First-principles data

DFT-r2SCAN gives Pb3S2BrCl (Cm) a formation energy from the elements of -0.93 eV atom⁻¹.
DFT-HSE06 predicts that W4GaGeC2 (P-6m2) (remark: doubtful: it includes the strain energy of another functional's geometry) has a formation energy from the elements of 0.14 eV atom⁻¹.